Within r2SCAN+rVV10, trigonal cesium antimony chloride (space group P-3m1) is found to have a net spin moment of 0.00 μ_B/atom.
Pb2MoO4F2 (space group Aea2) was studied in r2SCAN+rVV10, where its net spin moment equals 0.00 μ_B/atom.
Tl2Se (space group R-3m) was studied in r2SCAN, where its net spin moment equals 0.00 μ_B/atom.
Within r2SCAN, Pt2PbSb (space group P-6m2) is found to have a net spin moment of 0.00 μ_B/atom.
Within r2SCAN+rVV10, bismuth tantalate (space group P2/c) is found to have a net spin moment of 0.00 μ_B/atom.
Within r2SCAN, LiCo2O4H (space group P-3m1) is found to have a net spin moment of 0.00 μ_B/atom.
MnCoAl2 (space group P4/mmm) was studied in r2SCAN, where its net spin moment equals 0.64 μ_B/atom.
CaSc3O4 (space group Pm-3m) was studied in r2SCAN, where its net spin moment equals 0.00 μ_B/atom.